Calculated properties

| formula | system | theory | remark | shortest Co-Ti distance from the solute [Å] | shortest Co-Mo distance from the solute [Å] | shortest Co-N distance from the solute [Å] | Bader charge of the Co solute [e] | Hirshfeld magnetic moment of the Co solute [μB] | Voronoi volume of the Co solute [Å³] |
|---|---|---|---|---|---|---|---|---|---|
| Co at the coincidence interface of Mo(110) with Ti-terminated TiN(111) | most stable site, one solute atom per 0.98 nm², matched at 14:13 surface cells, rotated by 0.8°, TiN strained by 0.2% and -2.7% | r2SCAN | an idealized interface, with no sites tried inside the TiN | 2.66 | 2.67 | 3.55 | -0.55 | 1.81 | 15.8 |